Simulation summary

According to HISS, a (100) film of Mg3Hf2TiN6 (film thickness ~13 Å, plane indexed on the ordered lattice) has a valence band maximum below the vacuum level of 4.80 eV.
According to r2SCAN, a Tl dopant on an Al site in Sr2Pd4Zn3Al in P-4m2 (1/4 substitution) has an electronic DOS in a window of about ±0.4 eV centered on the Fermi energy of 0.397 states/eV per atom.
At the PBEsol level, cubic perovskite strontium ferrate(IV) in Pm-3m shows an electronic DOS in a window of about ±0.4 eV centered on the Fermi energy of 0.243 states/eV per atom, a spin polarization near the Fermi level of -34.55 % and a highest spin magnetic moment among all atomic sites of 2.664 Bohr magnetons. Measurements on SrFeO3 (Pm-3m) find an ordered moment of 2.7 μB (cubic perovskite, for Fe, 77 K, stoichiometric, helical order).
At the PBEsol level, CoPtCu4 in P-3m1 shows an electronic DOS in a window of about ±0.2 eV centered on the Fermi energy of 0.586 states/eV per atom, a spin polarization near the Fermi level of -43.11 %, a VRH shear modulus G of 78.92 GPa, an aggregate Young's modulus Y (VRH) of 208.8 GPa, an elastic modulus C11 of 350.3 GPa and an elastic modulus C12 of 143.8 GPa.
At the PBEsol level, a (100) film of HfPd2Au6 (ca. 12 Å thick, in the ordered crystal's own setting, outermost Au sites occupied by Cu) shows an E_vac − E_F of 4.63 eV.
According to MACE-MPA-0 (machine-learned potential), a Pt dopant on a Ge site in alpha-cristobalite germanium dioxide in P4_12_12 (1/8 substitution) has a substitution energy of 5.79 eV.
According to r2SCAN, a neutral In vacancy in ZrCu9In2 in R-3m (36-atom cell) has an electronic DOS in a window of about ±0.4 eV centered on the Fermi energy of 0.438 states/eV per atom.
According to HSE06, a neutral N interstitial in In3Ga2N5 in Cm (relative to the pure elements, supercell of 30 atoms) (remark: doubtful: it includes the strain energy of another functional's geometry) has a formation energy E_f of 3.49 eV.
According to r2SCAN-L, Sc substituting for In in InAl3N4 in Cmmm (1 in 4) has a computed largest energy gap near the Fermi level of 3.428 eV and a computed energy separation between the highest filled and lowest empty states of 3.428 eV.
According to PET-MAD-S 1.6+D3(BJ) (machine-learned potential), Zn2HgS3 in P1 has a volume of 19.3 Å3/atom.
According to PBEsol, an As dopant on a Sn site (next to 1 Ge and 3 Si) in Si8Ge3Sn5 in P1 (1/10 substitution) has a computed energy separation between the highest filled and lowest empty states of 0.000 eV.
At the PBEsol level, Cu10In5B5Se19Br in P1 (remark: doubtful: the moment doesn't fit the electron count, so bands are partly filled on this k-mesh) shows a highest spin magnetic moment among all atomic sites of 0.132 Bohr magnetons.